DFT results

We ran r²SCAN+rVV10 on a 3-atom Co cluster on β-Si$_{3}$N$_{4}$(0001) with 6.0 Si-H and 6.0 NH per nm² (minimum-energy geometry found, adsorbate–surface reaction allowed) (remark: this method missed its lab check; it reacts with the surface, and a lower structure may well be missing; the reference is hcp Co, though this method puts fcc lower) and found that its energy per atom relative to the bulk metal is 1.95 eV.